Computed values

HfPtNiZn [Imm2] by PBEsol+DMFT -> largest screened d-shell local moment in the paramagnetic phase 0.106 Bohr magnetons, largest instantaneous d-electron local moment 0.996 Bohr magnetons, quasiparticle mass enhancement factor m*/m_b 1.186
BaV2PdO8 [P-3] by PBEsol+DMFT -> largest screened d-shell local moment in the paramagnetic phase 0.005 Bohr magnetons, largest instantaneous d-electron local moment 1.107 Bohr magnetons
YRhAuIn [Pmmm] by PBEsol+DMFT -> largest screened d-shell local moment in the paramagnetic phase 0.060 Bohr magnetons, largest instantaneous d-electron local moment 1.163 Bohr magnetons, quasiparticle mass enhancement factor m*/m_b 1.049
niobium monosulfide [P-6m2] by PBEsol+DMFT -> largest screened d-shell local moment in the paramagnetic phase 0.109 Bohr magnetons, largest instantaneous d-electron local moment 1.718 Bohr magnetons, quasiparticle mass enhancement factor m*/m_b 1.117